diamond cubic Si (Fd3̄m, cubic), (Bi(Si)–Bi(Si)) defect complex, charge 0, atom: Bi with 3 Si at 2.64 to 2.65 Å and 1 Bi at 3.19 Å, part of the defect by PBEsol ΔSCF on r2SCAN geometries (remark: such values missed their lab check, which had only other elements; one k-point can split like atoms by about 0.3 eV; the frozen core may make Bi's shifts too large) => ΔEB(Bi 4f) relative to Bi_Si (q = +1) -0.86 eV